Calculated properties

According to HSE06, H interstitial near the o-HfO₂(100)/a-SiO₂ interface (6.4 Å into the amorphous SiO2 from interface 1, bonded to 1 O at charge +1, bonded to 1 Si at charge -1) (remark: one site in one model; its depth differs with its charge; this method missed its lab check) has an ε(+1/-1) − E_VBM (orthorhombic HfO₂) of 4.22 eV, a trap depth ε(+1/-1) below the o-HfO₂ CBM of 1.81 eV, a (+1/-1) charge transition level above the a-SiO₂ VBM of 4.68 eV and a trap depth below the conduction band of amorphous SiO₂, +1/-1 transition of 2.79 eV.
At the LAK on r²SCAN geometries level, an In atom (bonded to 6 O at 2.16 to 2.29 Å) in amorphous In-Ga-Zn oxide (In:Ga:Zn = 2:3:1) (defect-free, quenched sample 5) (remark: such values missed their lab check, which had only other elements; a learned potential made the glass) shows a quadrupole coupling constant C_Q of ¹¹⁵In of 115 MHz.
At the r2SCAN level, carbon diffusion along the coincidence-site-lattice interface between copper (111) and nitrogen-terminated TiN(111) (matched at 4:3 surface cells, rotated by 30°, TiN strained by -2.4% and -2.4%) (remark: this method missed its lab check; an idealized interface) shows an activation energy for diffusion along [-101] (including any defect formation energy) of 1.06 eV, an activation energy for diffusion along [1-21] (including any defect formation energy) of 1.06 eV, a change in diffusion activation energy from bulk to boundary (direction of lowest activation energy) of -0.10 eV and a Qgb,min − Q_bulk + E_seg of -0.15 eV.
According to harmonic transition-state theory on rev-vdW-DF2, the reaction Al(hfac)Cl* → AlCl* + hfac* on Al/Cu-terminated θ-CuAl2(101) (hfac: hexafluoroacetylacetonate) (remark: this method missed its lab check on barriers; the surface itself rearranges; the saddle has no imaginary mode on a rigid slab) has a log10 of the reverse rate constant in s⁻¹ at 300 °C, per site at unit coverages of 7.8.
According to HSE06, niobium substituting for magnesium in cubic ordered Mg₀.₁₂₅Zn₀.₈₇₅Se (F-43m) (an ordered alloy) has a nearest-neighbour distance dNN of Nb (neighbour: Se), charge +3 of 2.40 angstrom, an off-center displacement of Nb (charge state +3) of 0.03 angstrom, a nearest-neighbour distance dNN of Nb (neighbour: Se), charge +2 of 2.47 angstrom, an off-center displacement of Nb (charge state +2) of 0.03 angstrom, a nearest-neighbour distance dNN of Nb (neighbour: Se), charge +1 of 2.51 angstrom and an off-center displacement of Nb (charge state +1) of 0.02 angstrom.
According to r²SCAN+rVV10, a single W adatom on the Nb(110) surface (remark: this method missed its lab check on barriers) has a ΔE_hop, easy direction of 0.559 eV.
At the PBEsol on HSE06 geometries level, a Si dangling bond (backed by two O and one Si) (charge 0; spin moment 1 μB; 1.4 Å into the amorphous SiO2 from the interface; nearest its centre are Si at 0.0 Å, O at 1.6 Å and O at 1.7 Å) in a stack of SiO₂/Si(111) interface (remark: atoms' shifts narrowly missed their lab check; one small model of the interface) shows a defect-induced initial-state Si 2p core-level shift for one atom 0.0 Å from the defect center of 0.26 eV, a defect-induced initial-state O 1s core-level shift for one atom 1.6 Å from the defect center of 0.16 eV, a defect-induced initial-state O 1s core-level shift for one atom 1.7 Å from the defect center of 0.19 eV, a defect-induced initial-state Si 2p core-level shift for one atom 2.4 Å from the defect center of 0.15 eV, a defect-induced initial-state Si 2p core-level shift for one atom 3.1 Å from the defect center of 0.07 eV and a defect-induced initial-state Si 2p core-level shift for one atom 3.2 Å from the defect center of 0.05 eV.
According to r²SCAN+rVV10 on r²SCAN geometries, one impact of a neutral 5 eV H atom on uncovered W(110) substrate (incident along the normal, on a line that passes 0.87 Å from W at the top and 0.84 Å from W 2.1 Å below the top, slab at 0 K, at the moment of the greatest force on the projectile) (remark: not checked against measurements; one trajectory, not a mean; leaves out the loss to the electrons, which may be larger) has a relative potential energy (reference: substrate at rest, projectile far from the surface) of 1.33 eV.
According to HSE06 on r²SCAN geometries, an H atom (neighbours Ga at 1.64 Å (which has 3 O), Zn at 1.82 Å (3 O); nearest O at 2.72 and 2.81 Å) at interstitial H (charge -1; as H on metal; nearest metals Ga at 1.6 Å, Zn at 1.8 Å, Zn at 3.0 Å, Ga at 3.4 Å and Ga at 3.4 Å) in amorphous Ga-Zn oxide (Ga:Zn = 2:1) (remark: such values missed their lab check, which had only other elements; a learned potential made the glass; usually not the lowest form at this charge) has a ²H quadrupole coupling constant C_Q of 0.072 MHz and an EFG tensor asymmetry of 0.20.
At the rev-vdW-DF2 level, the dissociation of SiFCH₃* into SiCH₃* and F* on the Si-terminated HfSi(210) surface (lattice parameters b < c < a) shows a Si-F bond length in the transition state (breaking bond) of 2.27 angstrom, an abs(ν_imag) at the TS, rigid slab of 125 cm^-1, a total net Bader charge of the adsorbed species in the TS geometry of -0.66 e and a zero-point energy correction to the forward activation energy of -0.02 eV.
According to HSE06 ΔSCF on r²SCAN+rVV10 geometries, a C atom (in C5H5F3O2; bonded to O and 2 C, and to C of the surface) of reacted trifluoroacetylacetone (enol) (turned into C6H8F3O2 (with CH3 from the slab, on Si)) on α-cristobalite SiO2(101) with 2.4 OSiMe3 and 2.4 OH per nm² (coverage 0.61 per nm²) (remark: not checked against measurements; one of several forms of this termination; other products may be lower) has a core-level C 1s binding-energy shift (relative to C bonded to O and 2 C in gaseous Htfac, 1.24, 1.41 and 1.54 Å from its heavy neighbours) of -1.69 eV.
According to LAK on r²SCAN geometries, an In atom (bonded to 6 O at 2.07 to 2.52 Å) in amorphous multicomponent oxide with In, Ga and Zn cations in a mole ratio of 1:1:2 (defect-free, quenched sample 8) (remark: such values missed their lab check, which had only other elements; a learned potential made the glass) has a quadrupole coupling constant C_Q of ¹¹⁵In of 336 MHz.
At the rev-vdW-DF2//r²SCAN+rVV10 level, the etch step (*Si)SiCl3 + *Ge-Cl → *Si-*Ge + SiCl4(g), where the two that stay were already bonded before the step (SiCl4 leaving, with a neighbour's Cl; once the site has reacted with 2 Cl2) on (100) surface of Si₀.₅Ge₀.₅ in the 2×1 reconstruction with one Cl at each end of every dimer (at the Si that starts bonded to Cl at 2.05, Cl at 2.05, Cl at 2.06 and Si at 2.46 Å, whose 2.46 Å bond breaks, 1.22 nm² cell) (remark: r2SCAN+rVV10 missed its lab check on desorption; includes the strain of a crowded layer; may include the relief of strain in an etched pit; one random arrangement of the alloy) shows a rxn energy (to sep. products) of -0.94 eV.
At the B3LYP-D4/C-PCM with no outer waters level, [Ge(C₃H₂O₄)₂(OH)₂]²⁻(aq) (octahedral, singlet, ligand bound by 4 carboxyl O; ligand, in any protonation state: malonate) shows an O–H bond length of the H with the most positive partial charge of 0.968 angstrom, a ZPE of 360.5 kJ mol⁻¹ and a Ge coordination number of 6.
According to r2SCAN, scandium substituting for boron in cubic BAs (F-43m) (charge 0) (remark: such values missed their lab check, which had only other elements; one k-point can split like atoms by about 0.3 eV) has a mean initial-state B 1s binding energy shift of 3 atoms at 3.0 Å from the defect centre, relative to the pristine crystal of 0.29 eV, a mean initial-state B 1s binding energy shift of 2 atoms at 3.6 Å from the defect centre, relative to the pristine crystal of 0.00 eV and a mean initial-state B 1s binding energy shift of 3 atoms at 3.8 Å from the defect centre, relative to the pristine crystal of -0.12 eV.
At the ωB97M-V/C-PCM//B3LYP-D4 level, the aqueous-phase reaction of H₃PO₄ with GeH(GeH₃)₂–OH (germanium cluster model) that breaks the Ge–O bond (3 further explicit waters, etchant at 1 mol/L, associative path) (remark: this method missed its lab check; rough, as its top isn't a saddle) shows a ΔG‡ at 25 °C (maximum rise in G from the reactants or any prior minimum) of 72.0 kJ mol⁻¹ and a log10 of the Eyring rate constant per bond (s⁻¹) at 25 °C and 1 M etchant of 0.2.
According to r²SCAN-D4/SMD//B3LYP-D4, the reaction Si(OSiH₃)₃-OH + HO₂⁻ (aq, Si-O cleavage, anion O-O bond kept, SiO₂ cluster model) (3 further explicit waters, etchant at 1 mol/L, associative path) (remark: this method missed its lab check) has a Gibbs energy ΔG of the post-reactive complex relative to the reactants at infinite separation (25 °C) of 12.1 kJ mol⁻¹.
At the PBEsol ΔSCF on r²SCAN+rVV10 geometries level, a Ta atom (in C8H24N4Ta; bonded to 4 N, and to 2 Ni of the surface) of reacted Ta(NMe2)5 (split into C8H24N4Ta (on Ni and Si) and C2H6N (on Ni and Si)) on bare (010) surface of NiSi (space group Pnma, b < a and b < c) (coverage 0.44 per nm²) (remark: not checked against measurements; the thin slab distorts; the surface is metastable, as it has a lower form; other products may be lower; less sure for a transition metal in a compound) shows a core-level Ta 4f7/2 binding-energy shift (relative to Ta bonded to 5 N in gaseous Ta(NMe2)5, after adding the adsorbate-free surface's work function) of -0.18 eV.
According to HSE06 on r²SCAN geometries, an O atom (neighbours Ga at 1.81 Å (which has 4 O), Ga at 1.86 Å (5 O), Ga at 2.08 Å (4 O); 2.18 Å from the defect) at an O vacancy (charge 0; the missing O was bonded to 3 Ga; nearest metals Ga at 1.4 Å, Ga at 1.7 Å, Ga at 2.3 Å, Ga at 3.0 Å and Ga at 3.6 Å) in am-Ga₂O₃ (remark: such values missed their lab check; a learned potential made the glass) has an oxygen-17 quadrupolar coupling C_Q of 4.31 MHz and an EFG tensor asymmetry of 0.68.
At the harmonic transition-state theory on r²SCAN+rVV10//rev-vdW-DF2 level, the reaction SiCl* → Cl* + Si* on Ni-terminated δ-Ni2Si(100) (axes b < a < c) precovered with 15.3 Si per nm² (1.05 nm² cell) (remark: the same calculation in rev-vdW-DF2 missed its lab check on clean surfaces' barriers; the surface itself rearranges; the barrier may be too high, as the path starts above the reactants' lowest state) shows a log10 of the rate constant of the forward reaction in s⁻¹ at 200 °C of 2.1, a log10 of the rate constant of the forward reaction in s⁻¹ at 300 °C of 4.0 and a log10 of the rate constant of the forward reaction in s⁻¹ at 400 °C of 5.4.
According to PBEsol on rescaled r²SCAN geometries, the fluorine interstitial in orthorhombic ZrSi₂ (Cmcm) (under 1 bar of F2, if no compound forms) (remark: not checked against measurements) has a log10 of the equilibrium concentration of dissolved F in atoms per host atom at 800 °C of -2.4.
According to transition-state theory on r²SCAN+rVV10, the reaction La-O + H2S → La-SH + H-O of one molecule with one La-O bond in La₂Si₂O₇ in non-crystalline form (at one 2.64 Å bond picked for a low transition state and for a low product, with the attacked La bonded to 9 O, and the leaving O to 3 La at angles of 95° and 138° to the bond) (remark: not checked against measurements; a learned potential made the glass; other bonds change too; the attacked bond doesn't fully break; no tunnelling or back reaction) has a pre-exponential factor including the ZPE term at 25 °C (log10 of the value in s⁻¹) of 12.9, a pre-exponential factor including the ZPE term at 400 °C (log10 of the value in s⁻¹) of 12.9 and a pre-exponential factor including the ZPE term at 900 °C (log10 of the value in s⁻¹) of 12.9.
According to r²SCAN + T-matrix and Boltzmann transport, tin substituting for zinc in cubic ZnTe (F-43m) (neutral, Sn relaxed off the site, like an interstitial beside a vacancy, 1e20 defects/cm³, 300 K, relaxation-time approximation) (remark: this method missed its lab check) has a frequency below which phonons carry 50% of the heat of 0.86 THz and a Λph at 50% cumulative κph of 220 nm.
According to HSE06, a vacancy of Al in zinc-blende AlAs (F-43m) (net spin 1 μB at charge -2 and 0 μB at charge -3) (remark: such values missed their lab check) has an emission FWHM at 0 K for electron capture in charge state -2 of 0.19 eV and an emission linewidth at 0 K for hole capture by the -3 charge state of 0.15 eV.